First-principles data

With r2SCAN meta-GGA, we obtain for the (111) facet of ε-FeSi-type NiSi (outermost layer Si, subsurface 3 Ni) a work function of 5.16 eV. When NiSi (Pnma) is measured, the work function is 4.7 eV.
Calculations on the (010) facet of wurtz-stannite AgCd2GaS4 (outermost layer S, subsurface Ag) with r2SCAN meta-GGA yield an outer atoms move out from slab middle (S) of 0.25 Å.
With HSE06 hybrid DFT, we obtain for indium-site tin (Sn_In) in ordered In0.5Al0.5N [Pmc21] a transition level above valence band (+1/0) of 2.48 eV and a transition level below conduction band (+1/0) of 0.03 eV.
With r2SCAN meta-GGA, we obtain for a random solid solution of Mn3Ag0.25Cu0.75N [Pm-3m] a mixing energy of 1.5 meV/atom, an interaction parameter of 0.039 eV per shared site, a net spin moment of 2.15 μB/atom, a density of 6.79 g/cm³ and a volume above Vegard's law of 0.0 %.
With HSE06 hybrid DFT, we obtain for Cr on C's site in 4H-SiC [P63mc] (site 2a at 0 0 0.19) (remark: further charges may be stable) an emission width at 300 K (hole capture at charge 0) of 0.45 eV.
Calculations on the (100) facet of α-BiTaO4 (outermost layer 2 O, subsurface TaO2, from the bulk band edges) with r2SCAN meta-GGA yield an ionization potential of 6.41 eV.
Calculations on a protactinium-on-tin antisite (Pa_Sn) in K3PaSn2S6 [C2/m] (growth conditions most conducive to defect formation) with r²SCAN+rVV10 with HSE06 band edges (remark: further charges may be stable) yield a formation energy with Fermi level at valence band top (charge +3) of -1.53 eV, a formation energy with Fermi level at valence band top (charge +2) of -1.07 eV, a formation energy with Fermi level at valence band top (charge +1) of 0.12 eV and a formation energy with Fermi level at valence band top (charge 0) of 1.19 eV.
Calculations on chlorine interstitial migration in bixbyite In2O3 (+1 charge state) with r2SCAN meta-GGA (remark: this method missed its lab check) yield a migration barrier (in all three dimensions) of 1.39 eV.
Calculations on the (010) surface of Ca2CoTeO6 [P21/c] (ending in O over O, from the bulk band edges) with HSE06 hybrid DFT yield an electron affinity of 3.66 eV.
Calculations on the (010) facet of Ca3Si8P14 [P21/c] (outermost layer Ca, subsurface P, from the bulk band edges) with HSE06 hybrid DFT yield an electron affinity of 2.72 eV.
With r2SCAN meta-GGA, we obtain for the (10-1) facet of double perovskite Sr2CaReO6 (outermost layer O, subsurface O and O) a surface energy of 1.18 J/m².
With r²SCAN+rVV10 with HSE06 band edges, we obtain for hydrogen at an interstitial site (H_i) in BaMg5Bi4 [P-3m1] (growth conditions most conducive to defect formation) a formation energy with Fermi level at valence band top (charge +1) of 1.36 eV and a formation energy with Fermi level at valence band top (charge -1) of 2.13 eV.
Calculations on ScPS4 [P21/c] with r²SCAN+rVV10 yield an exfoliation energy of 15.3 meV/Å², an exfoliation energy of 49 meV/atom, a layer ionisation energy of 6.68 eV, a layer electron affinity of 4.50 eV and a layer thickness between outermost nuclei of 4.97 Å.
Calculations on the (001) facet of SrTi4O8 [C2/m] (outermost layer half a plane of Sr, subsurface 4 O) with r²SCAN+U (remark: The ionisation energy lies outside the usual range, so it may be wrong) yield an outer atoms move out from slab middle (Sr) of -0.36 Å.
With r2SCAN meta-GGA, we obtain for the (111) surface of Cu3VSe4 [P-43m] (ending in V over 3 Se, from the bulk band edges) an ionization potential of 4.44 eV.
Calculations on cadmium vacancy (V_Cd) diffusion in ordered CdTe0.75Se0.25 [P-43m] (ion charge: 2, path: the easiest) with r²SCAN+rVV10 on a learned potential's paths yield a migration barrier of 0.86 eV.